- Cu2GeS6Sb2 (space group Cmc2_1), NM calculation: optB86b-vdW calculated least direct gap 0.56 eV
- BaO3Po (space group Imma): DFT-r2SCAN energy of formation -1.96 eV/atom
- Ta-Mn-Al compound TaMnAl (space group Imma), (010) surface plane: DFT-r2SCAN work function 4.01 eV
- BaKO6ReTa (space group F-43m): DFT-HSE06 largest atomic moment 1.38 μB, magnetisation 0.00 T, lead of parallel spins over the best other order -131 meV per magnetic atom
- Co2GaF7 (space group P21/c): r2SCAN+U volume 11.5 Å³/atom
- GeNiZr half-Heusler: DFT-HSE06 calculated band gap 0.82 eV
- Rh2SbTe6 (space group P-31c), NM calculation: r2SCAN+rVV10 energy of formation -0.34 eV/atom
- Fe-Co compound FeCo3 (space group P4/mmm), (101) surface plane: DFT-r2SCAN surface energy 2.76 J/m2
- lithium niobium manganese hydride Li6Nb4Mn5H30 (space group I4): PBEsol+DMFT at 600 K with a fixed double counting, paramagnetic paramagnet's gap by DMFT 0.0 eV, mass enhancement by DMFT 1.27, electronic heat capacity coefficient γ by DMFT, per formula unit 55.1 mJ/(mol K²), largest instantaneous local moment along one axis by DMFT 1.72 μB, lasting local moment by DMFT 0.41 μB
- LaYNiS5 (space group C2/m): r2SCAN+rVV10 (remark: the magnetic order is undecided) largest atomic moment 1.38 μB, magnetisation 0.00 T, size of the spin polarisation at Fermi level 0.00 %, lead of parallel spins over the best other order -85 meV per magnetic atom
- barium lead tungsten oxide Ba2PbWO6 (space group Fm-3m): DFT-r2SCAN calculated band gap 1.86 eV
- ScAs3S6 (space group P21/m): r2SCAN+rVV10 net moment 0.00 μB/atom
- TiP2Se6 (space group Fdd2): r2SCANh energy of formation -0.55 eV/atom
- Mg-Au-Al compound Mg3Au2Al5 (space group C2/c): PET-MAD, harmonic, on a structure that the potential relaxed and DFT didn't lowest optical phonon at Γ (negative if imaginary) by a learned potential 53 cm⁻¹, highest phonon at Γ without the LO shift by a learned potential 372 cm⁻¹, lowest phonon among the waves that double the cell (negative if imaginary) by a learned potential 37 cm⁻¹, most imaginary phonon (negative, or 0 if there is none) by a learned potential 0 cm⁻¹, top of the phonon spectrum by a learned potential 376 cm⁻¹, mean phonon frequency by a learned potential 211 cm⁻¹
- Rh2WO6 (space group Pnma): r2SCANh volume 11.7 Å³/atom
- Mn-Ir compound Mn2Ir (space group Cmmm), (131) surface plane: DFT-r2SCAN work function 4.75 eV
- AgNiPS4 (space group P1): r2SCAN+rVV10 density 4.07 g/cm³, energy above competing phases 48 meV/atom, cohesive energy 3.74 eV/atom, states at Fermi level 0.07 per eV per atom
- Co4SbTe3 (space group P6_3/mmc), NM calculation: DFT-r2SCAN bulk modulus 127 GPa
- nickel zirconium oxide Ni2ZrO5 (space group P1): r2SCAN+U volume 10.6 Å³/atom
- GePbTe2 (space group R3m), NM calculation: r2SCAN+rVV10 density 7.25 g/cm³, cohesive energy 3.28 eV/atom
- Mn-Pd-Au compound MnPd2Au2 (space group C2/m): DFT-r2SCAN bulk modulus 154 GPa
- yttrium zinc gallium oxide YZnGaO4 (space group P4_122): DFT-r2SCAN energy of formation -2.49 eV/atom
- francium tungsten chloride FrWCl7 (space group P2_1): DFT-r2SCAN energy of formation -1.28 eV/atom
- O5Pt2Se (space group P2_1/m): r2SCAN+rVV10 volume 12.7 Å³/atom
- nickel palladium cadmium telluride Ni2Pd9CdTe2 (space group P4/mmm): DFT-r2SCAN bulk modulus 139 GPa
- Fe3GaIn3MnO12 (space group Cmcm): r2SCAN+U net moment 0.00 μB/atom
- zirconium niobium silicide ZrNbSi2 (space group P2_1/m): DFT-r2SCAN energy of formation -0.77 eV/atom
- nickel tungsten oxide Ni2WO5 (space group P-1): r2SCAN+U (remark: the magnetic order is undecided) largest atomic moment 1.69 μB, magnetisation 0.27 T, lead of parallel spins over the best other order -10 meV per magnetic atom
- Ga3NO2 (space group Cmce): DFT-r2SCAN density 5.41 g/cm³, cohesive energy 4.51 eV/atom
- TiSbCO5 (space group C2/m): r2SCAN+U+rVV10 volume 13.0 Å³/atom
- lanthanum manganese nitride La2MnN4 (space group Pnma), j: 0.2, double counting: fixed, bands: r2scan, kelvin: 600: r2SCAN+DMFT at 600 K with J = 0.2 eV and a fixed double counting, paramagnetic paramagnet's gap by DMFT 0.0 eV, mass enhancement by DMFT 1.29, electronic heat capacity coefficient γ by DMFT, per formula unit 16.9 mJ/(mol K²), paramagnet's largest lasting local moment along one axis by DMFT 0.34 μB, largest instantaneous local moment along one axis by DMFT 1.68 μB
- niobium sulfide Nb2S5 (space group R-3m): r2SCAN+rVV10 calculated band gap 0.00 eV